First-principles data

[DFT (r2SCAN)] monoclinic HfO2, rhodium on the hafnium site (Rh_{Hf}), net spin 1 μB at charge 0 and 0 μB at charge -1 (remark: the host also self-traps holes; from an extrapolated curve; such barriers missed their lab check, and real ones can be far lower): hole capture barrier E_b (classical, CCD, initial charge state q = -1) = 0.14 eV
[r²SCAN-D4//ωB97X-D3(BJ)] gas-phase DI channel e⁻ + CoBr(CO)3 → 2e⁻ + Co(CO)3⁺ + Br (remark: not checked against measurements; a ground state's spin is unsure): thermochemical reaction threshold ΔE(0 K) = 10.69 eV